Simulation summary

We ran PBEsol at r2SCAN's lattice on Si-site B next to Si-site B in 4H-SiC (4H structure, charge state 0, defect point group C1) and found that its bond length B-C (the shortest at the defect) is 1.614 Å and its mean distance from B to 3 C neighbours (for the defect's B with the longer distance to its nearest C) is 1.637 Å.